Computed values

| compound | space group | case | functional | remark | lowest principal value of the saddle's elastic dipole less the ground state's orientation average (positive if it expands the crystal) [eV] | middle principal value of the saddle's elastic dipole less the ground state's orientation average (positive if it expands the crystal) [eV] | highest principal value of the saddle's elastic dipole less the ground state's orientation average (positive if it expands the crystal) [eV] |
|---|---|---|---|---|---|---|---|
| 3C-carborundum | F-43m | Au diffusing interstitially, path: the lowest for long-range travel, charge +1 | r²SCAN | not checked against measurements | -9.7 | -4.2 | 22.7 |